We ran PBEsol on SrMg2PbTe4 (P2/m, No. 10) and found that its volume is 30 A^3/atom.
When RbZnInCl6 (P312, No. 149) is calculated with PBEsol+D3, the ΔHf is -1.5 eV atom⁻¹.